oxygen vacancy with F added, close to the interface between SiO2 and Si(001) (model 3), 0.4 Å into the amorphous SiO2 from interface 1 by r2SCAN meta-GGA (remark: one site in one model; not checked against measurements) -> binding energy E_b referenced to an isolated F atom, positive for a bound state, with the defect charge unchanged at +1 7.56 eV, F detachment energy to a free atom (electron chemical potential at the Si valence band top, positive if bound) 4.88 eV
OH-terminated bixbyite In2O3(111) with a bridging OH density of 3.4 nm⁻², C atom (in C4H12NSi; bonded to 3 H and C; one of 2 alike) of the adsorbed product of the step O-H* + SiH2(NEt2)2 → O-SiH2(NEt2)* + HNEt2, coverage 0.56 per nm² by PBEsol ΔSCF on r²SCAN+rVV10 geometries (remark: its lab check passed, but had no case like this; the product may have lower forms) -> C 1s core ionization energy (relative to the vacuum level of the surface with no adsorbate, calibrated using one experimental peak) 289.08 eV
amorphous SiOCN with 11% H (modelled as Si40O40N18C10H14), reaction Si-C + HCl → Si-Cl + H-C of one molecule with one Si-C bond, at one 2.03 Å bond picked for a low transition state, with the attacked Si bonded to 1 O, 1 N and 2 C, and the leaving C to 4 Si at angles of 99°, 115° and 116° to the bond, with the molecule beside it, before it reacts by r²SCAN+rVV10 (remark: the glass is a bond-switching model) -> net Bader charge of the silicon atom under attack 2.93 e, Bader effective charge of the departing C atom -2.69 e, net atomic charge of the molecule's Cl from Bader analysis -0.40 e, Bader charge of the transferred hydrogen 0.38 e
gas-phase ligand exchange between PtCl2(CO)2 and In(CH3)3 to form Pt(CH3)Cl(CO)2 and In(CH3)2Cl by PW6B95-D3(BJ)//ωB97X-D3(BJ) (remark: not checked against measurements) -> molar reaction enthalpy Δ_rH at T = 298 K -98.9 kJ/mol
cubic Cu (copper) (Fm-3m), bismuth impurity atom on the (100) facet, unreconstructed, with the step along [011], on the vicinal (9 -1 1) surface with terraces 11.4 Å wide, one Bi per 7.6 Å of step, relative to Bi in place of a top-layer Cu atom in the terrace's middle by DFT (PBEsol) (remark: not checked against measurements; the guest largely left this site as it relaxed) -> site energy for substitution of a top-layer Cu atom at the foot of the step 0.79 eV
wurtzite beryllium monoxide (P6_3mc), Pd_i, in the lowest form on its migration path by HSE06 hybrid DFT (remark: not checked against measurements) -> P_min (q = 0), lowest principal value of the elastic dipole tensor P_ij (P > 0 for expansion) 25.0 eV, median of the three elastic dipole tensor eigenvalues for the defect with charge 0 (positive when the crystal tends to expand) 31.5 eV, highest principal component of the elastic dipole tensor, P_max (charge state 0, positive for expansion of the host) 39.9 eV
missing O atom with 2 F atoms added, near the boundary of monoclinic HfO2(001) on amorphous SiO2, 0.6 Å into the amorphous SiO2 from interface 1 by HSE06 hybrid DFT (remark: one site in one model; involves a charge at which the stack's own anions bond to each other; this method missed its lab check) -> thermodynamic transition level ε(+2/0) referenced to the valence band maximum of monoclinic HfO2 1.02 eV
ScF3(100) at its fivefold site, ligand transfer F* + AlCl(CH3)2 → CH3* + AlFCl(CH3), which hands CH3 to a top Sc atom (originally bonded to 5 F; already with 1 CH3 in place of as many F), 1.62 nm² cell by RPBE//r²SCAN+rVV10 (remark: r2SCAN+rVV10 missed its lab check on barriers; a higher saddle may lie on the way; a lower path may exist; other bonds change too; the product has a lower form) -> largest cumulative energy rise from any state to a later one on the reaction and desorption pathway 2.56 eV
In-Ga-Zn oxide (amorphous, 1:2:1 metal atomic ratio), O atom (bonded to 1 Ga and 3 Zn; to 1 Ga and 2 Zn without the defect; 2.75 Å from the defect) at interstitial H (charge -1; as H on metal; nearest metals Zn at 1.6 Å, Ga at 1.8 Å, Ga at 2.6 Å, Ga at 3.2 Å and In at 3.2 Å) by LAK on r²SCAN geometries (remark: such values missed their lab check; a learned potential made the glass; usually not the lowest form at this charge; includes a lasting rearrangement of the glass) -> oxygen-17 quadrupolar coupling C_Q -3.32 MHz
fully NH-covered TiN(111), with NH on the N sites that continue the bulk lattice, C atom (bonded to H and 2 C) of intact adsorbed hexafluoroacetylacetone (enol), coverage 1.08 per nm² by r²SCAN on r²SCAN+rVV10 geometries (remark: an idealized termination; a bond of the surface opens) -> ground-state partial charge on C from Bader analysis 0.06 e, QTAIM charge of C in the presence of the core hole, including the hole's charge -1.25 e, gain in QTAIM electron population of the adsorbate due to the core hole (exaggerates the charge transfer) 0.68
(0001)-oriented β-Si3N4 with 6.0 NH2 and 6.0 NH surface species per nm², band of the Si-N stretch of NH2 bonded to Si (3 modes per cell) at the reacting site before the step N-H* + Si(nPr)Cl3 → N-Si(nPr)Cl2* + HCl, 1.5 nm² cell by rev-vdW-DF2 (remark: not checked against measurements) -> I_IR per cell (E ⊥ surface) 57 km/mol
regular In atom (as a self-trapping site) near the interface of amorphous HfO2 on amorphous In3GaZn2O8, 3.1 Å into the amorphous In3GaZn2O8 from interface 1, at a site bonded to 5 O, Fermi level at the VBM of amorphous In3GaZn2O8 by r2SCAN meta-GGA (remark: one site in one model; not checked against measurements) -> relative formation energy at q = 0, referenced to the neutral site as built 0.00 eV